First-principles data

Task: estimate the r²SCAN with HSE06 band edges result for a Znᵢ center in C-type scandia (remark: a lower state may be missing).
Answer: ZPL (h⁺ capture at q = 0) 4.12 eV, relaxation energy for hole capture in charge state 0 1.04 eV, ⟨ħω⟩ (h⁺ capture, initial q = 0) 67 meV, Huang–Rhys factor (lower bound) for hole capture in the 0 charge state 15.6, crossing-point barrier for nonradiative multiphonon hole capture by the center in charge state 0 2.29 eV and full width at half maximum of the emission band at room temperature for hole capture at charge 0 0.67 eV

Task: estimate the rev-vdW-DF2 result for one Mg atom on free-standing pristine monolayer 1H-NbS2 (at the transition state for passing through).
Answer: perpendicular distance from the mid-plane of the sheet 0.91 Å, Bader charge on the Mg atom 1.62 e, Hirshfeld magnetic moment of Mg 0.00 μB, spin moment of the whole cell (N↑ − N↓) 0 μB, minimum Mg–S distance 2.29 Å and minimum Mg–Nb distance 2.74 Å

Q: What does RPBE//rev-vdW-DF2 give for H₂O(ads) → OH(ads) + H(ads) on C54-TiSi₂(131) (Si/Ti termination, a < b < c) (remark: not checked against measurements)?
A: The surface reaction energy ΔE, each adsorbate in its own cell is -0.54 eV.

Task: estimate the CCSD(T)//ωB97X-D3(BJ) result for the CoH₂ + F⁻ channel of DEA to gaseous CoH₂F (remark: not checked against measurements; some of this molecule's thresholds have a large triples correction; a ground state's spin is unsure; a species has a lower, rearranged form).
Answer: thermochemical onset at 0 K 0.25 eV